We ran HSE06 hybrid DFT on Ir on C's site in C (Fd-3m) (charge 0, spin 1/2, about C3v symmetry, nucleus: Ir with 12 C at 1.84 to 2.58 Å, part of the defect and with the most spin) (remark: transition-metal guests' couplings missed their lab check; the orbital term is left out, and may be large; the isotropic part lacks core polarization; in a test radical the isotropic part was over 25% off the all-electron value) and found that its anisotropic ¹⁹³Ir hyperfine constant b (A∥ = a + 2b) is 52.9 MHz.

When an Ir interstitial defect (Ir_i) in m-HfO2 (charge 0, spin 1/2, about C1 symmetry, nucleus: Ir with 4 O at 2.07 to 2.47 Å and 4 Hf at 2.51 to 2.83 Å, part of the defect and with the most spin) is calculated with r²SCAN on HSE06 geometries (remark: transition-metal guests' couplings missed their lab check; this charge is never the stable one; the orbital term is left out, and may be large; the isotropic part lacks core polarization; in a test radical the isotropic part was over 25% off the all-electron value), the anisotropic ¹⁹³Ir hyperfine constant b (A∥ = a + 2b) is -12.8 MHz.

When Ir on Si's site in beta-Si3N4 (P63/m) (charge 0, spin 1/2, about Cs symmetry, nucleus: Ir with 5 N at 1.86 to 2.49 Å, part of the defect and with the most spin) is calculated with r²SCAN on HSE06 geometries (remark: transition-metal guests' couplings missed their lab check; the orbital term is left out, and may be large; the isotropic part lacks core polarization; in a test radical the isotropic part was over 25% off the all-electron value), the anisotropic ¹⁹³Ir hyperfine constant b (A∥ = a + 2b) is 19.1 MHz.